1. InGaZnO4 quenched into the amorphous state at 270 K ps⁻¹, In atom (bonded to 5 O; to 6 O without the defect; 3.96 Å from the defect) at an O vacancy holding one H (charge -1; as H on metal; the missing O was bonded to 2 In and 1 Ga; nearest metals Zn at 1.7 Å, In at 2.0 Å, In at 2.5 Å, Zn at 3.0 Å and Ga at 3.5 Å): LAK on r²SCAN geometries (remark: such values missed their lab check, which had only other elements; a learned potential made the glass; it may ionize in a larger cell; metals trap two of the electrons, and in HSE06 such forms are almost never as stable as charge +1) C_Q (e²qQ/h) of ¹¹⁵In -111 MHz